DFT results

Compound & Symmetry & System & Theory & Result \\
\hline
V5InC2 & Immm & - & MACE-MPA-0 (machine-learned potential) & formation enthalpy -0.28 eV atom⁻¹ \\
Mg2Zn3S4Se & Imm2 & neutral Zn-on-S antisite (site 4 of 4), 30-atom cell, from the pure elements & SevenNet-0 (machine-learned potential) & E$_{f}$ 3.75 eV \\
TiRhCoZn & F-43m & (110) surface, 10.4 Å film & OFR2 & vacuum work function 4.50 eV \\
ScNiSi$_{3}$ & Cmmm & (100) surface, 5.7 Å film & BEEF-vdW & DOS within ~0.2 eV of E$_{F}$ 0.521 states/eV per atom \\